{"formula": "C12H10Cl2CdN2O4", "sg": "P-1, triclinic", "xc": "r2SCAN+D3(BJ)", "ΔH_f [eV per atom]": -0.46}
{"formula": "CsTaBr6", "sg": "R-3", "xc": "PET-MAD-S 1.6 (machine-learned potential)", "remark": "without LO-TO splitting", "top zone-centre optical mode [cm^-1]": 224}